Simulation summary

r2SCAN+rVV10 predicts that monoclinic LiPtI₄ (P2₁/c) has a sizes of spin moments (with spin-orbit coupling, Pt) of 0.39 μB.